First-principles data

1. amorphous silicon nitride with excess silicon and 13 at.% incorporated H (SiN:H, simulated as Si52N56H16), reaction Si-H + HBr → Si-Br + H2 of one molecule with one Si-H bond, at the bond giving the lowest saddle point located: PBE0-D3(BJ) on r²SCAN+rVV10 geometries (remark: barely checked against measurements; the glass is a bond-switching model; probably about 0.2 eV too low, to judge by coupled cluster on molecules; the molecule may have easier ways to react) reaction barrier measured from the molecule's most stable state beside the bond 0.32 eV
2. the gas-phase dissociation BMe3(OMe2)⁺ → BMe3⁺ + Me2O: ωB97M-V//ωB97X-D3(BJ) (remark: not checked against measurements) 0 K dissociation energy 1.68 eV
3. the reactant complex of the gas-phase reaction Ru(cyclo[CHCHCHCHN])(EtCp) + SiF(OSiH3)3 → Ru(cyclo[CHCHCHCHN])F + Si(OSiH3)3(cyclo[C(CH2CH3)CHCHCHCH]), singlet; second reactant: a molecular model of a fluoride; surface modeled: silica: ωB97X-D3(BJ) r(Si–C) for the bond made in the reaction 5.48 Å, MBO(Si–C) for the bond formed during the reaction 0.00
4. NH2NH adsorbed on Ir(211) precovered with 1.6 acac per nm², 1.82 nm² cell, acac: acetylacetonate: rev-vdW-DF2 (remark: the layer rearranges into a higher form than its reference, and a lower one may exist; the layer has a lower arrangement that the search missed; the search may have missed a lower arrangement of the layer) shortest interfacial N–Ir bond, adsorbate N to surface Ir 1.99 Å, maximum N-H bond length within the adsorbate 1.05 Å, d(N–N) in the adsorbate 1.45 Å
5. gaseous Co(MeCp)(C4H6), name: (butadiene)(methylcyclopentadienyl)cobalt: G0W0@ωB97X-D3(BJ)//ωB97X-D3(BJ) (remark: not checked against measurements) binding energy of the occupied level numbered 1 from the HOMO, degenerate sets counted once 7.2 eV, binding energy of the occupied level numbered 2 from the HOMO, degenerate sets counted once 7.5 eV, binding energy of the occupied level numbered 3 from the HOMO, degenerate sets counted once 8.2 eV, binding energy of the occupied level numbered 4 from the HOMO, degenerate sets counted once 8.2 eV, binding energy of the occupied level numbered 5 from the HOMO, degenerate sets counted once 8.6 eV, binding energy of the occupied level numbered 6 from the HOMO, degenerate sets counted once 9.1 eV
6. phosphorus-substituted GaN in the wurtzite structure at an anion-site concentration of 8.33%, fully relaxed Ga48P4N44 supercell: r²SCAN+rVV10 (remark: not checked against measurements) unit-cell parameter a 3.232 Å, c lattice parameter 5.266 Å
7. amorphous oxide of In and Zn in the atomic ratio 2:1, In atom (bonded to 4 O; 3.56 Å from the defect) at an O vacancy holding one H (charge +1; as H on metal; the missing O was bonded to 4 In; nearest metals In at 1.9 Å, In at 2.4 Å, In at 2.4 Å, In at 2.8 Å and Zn at 3.5 Å): LAK on r²SCAN geometries (remark: such values missed their lab check, which had only other elements; a learned potential made the glass) C_Q (e²qQ/h) of ¹¹⁵In 364 MHz
8. the gas-phase dissociative ionization e⁻ + ZrCl3(OAc) → ZrCl3 + OAc⁺ (rearranged) + 2 e⁻: CCSD(T)//ωB97X-D3(BJ) (remark: not checked against measurements) thermochemical threshold Eth(0 K) 13.09 eV
9. diamond cubic Si (Fd-3m), B on Si's site next to interstitial Ni, charge 0, spin 1/2, about Cs symmetry, nucleus: Si with 1 B at 2.17 Å, 3 Si at 2.38 to 2.42 Å and 1 Ni at 2.54 Å, 2.54 Å from the atom with the most spin: r²SCAN on HSE06 geometries (remark: another electronic state than HSE06's) integrated spin magnetization in the atom's Voronoi volume 0.020 electrons
10. amorphous HfO2 with a surface OH density of 6.7 nm⁻², F atom (in CHF2; bonded to C) of reacted CF2 (turned into CHF2 (with H from the slab, on Hf and O)), areal coverage of 0.84 per square nanometer: r²SCAN ΔSCF on r²SCAN+rVV10 geometries (remark: not checked against measurements; one small patch, and a learned potential made the glass; other products may be lower) ΔBE(F 1s) vs. F bonded to C in CF2(g) -4.03 eV, initial-state component of the F 1s binding energy shift with respect to F bound to C in gaseous CF2 -2.56 eV, final-state contribution to the F 1s core-level shift relative to F bonded to C in gas-phase CF2 -1.47 eV
11. gaseous C2Cl4, name: tetrachloroethylene: binary-encounter-Bethe (BEB) theory on G0W0 levels//ωB97X-D3(BJ) (remark: not checked against measurements) Maxwellian electron-impact ionization rate coefficient at Te = 2 eV 3.4e-16 m³/s, Maxwellian electron-impact ionization rate coefficient at Te = 3 eV 3.1e-15 m³/s, Maxwellian electron-impact ionization rate coefficient at Te = 5 eV 2.1e-14 m³/s, Maxwellian electron-impact ionization rate coefficient at Te = 10 eV 1.2e-13 m³/s
12. a Ga vacancy near the interface of pseudomorphic Al0.25Ga0.75N on GaN(0001), 4.2 Å into the Al0.25Ga0.75N from interface 1, the Ga face, (0001), of GaN against Al0.25Ga0.75N: r2SCAN meta-GGA (remark: one site in one model; the defect moves or rebonds away from this site; the same calculation in HSE06 missed its lab check) trap energy ET − EV for the +3/0 transition, with respect to the GaN valence band 0.05 eV
13. amorphous mixed oxide of indium, gallium and zinc in the atomic proportions 10:1:1, O atom (bonded to 3 In and 1 Zn at 2.13 to 2.27 Å), defect-free, melt-quenched sample 6: r2SCAN meta-GGA (remark: such values missed their lab check; a learned potential made the glass) ¹⁷O quadrupolar coupling constant C_Q 2.79 MHz, quadrupole asymmetry parameter η 0.84
14. alpha-aluminum oxide, Ga_Al-Hf_Al associate, charge 0, spin 1/2, about C3 symmetry, nucleus: O with 4 Al at 1.86 to 1.99 Å, 4.95 Å from the atom with the most spin, mean of 3 alike: r²SCAN on HSE06 geometries (remark: this charge is never the stable one) ¹⁷O CQ 3.01 MHz, integrated spin magnetization in the atom's Voronoi volume 0.004 electrons
15. Q³ α-cristobalite SiO2(101) surface (4.9 SiOH nm⁻²), loss peak (mostly the O-H stretch of hydrogen-bonded OH bonded to Si) in the infrared difference spectrum (after less before, reacting groups only, field normal to the surface, 20 cm-1 line width) of the step O-HfCl3* + iPrOH → O-HfCl2(OiPr)* + HCl (earlier: HfCl4 binds at O-H and loses Cl as HCl), 1.6 nm² surface cell: r²SCAN+rVV10 (remark: such values missed their lab check in r2SCAN+rVV10; the product may have lower forms) harmonic wavenumber 3634 cm^-1
16. hydrogen-terminated Si(001)-2×1 surface with an in-plane strain of −3.0%, neutral Al atom on Si's site, cell area 2.22 nm²: HSE06-D3(BJ)//r²SCAN+rVV10 (remark: its electronic state is in doubt; its k-points omit Γ, so the gap may be too wide) theoretical gap of the thin slab with its surface states (with Al in the fourth atomic layer (under a dimer row)) 0.21 eV, highest occupied level of the slab (with Al in the fourth atomic layer (under a dimer row), relative to vacuum) -5.06 eV, lowest unoccupied level of the slab (with Al in the fourth atomic layer (under a dimer row), relative to vacuum) -4.85 eV, theoretical slab band gap including surface states, with Al in the sixth atomic layer 0.17 eV, highest occupied level of the slab (with Al in the sixth atomic layer, relative to vacuum) -4.98 eV, lowest unoccupied level of the slab (with Al in the sixth atomic layer, relative to vacuum) -4.81 eV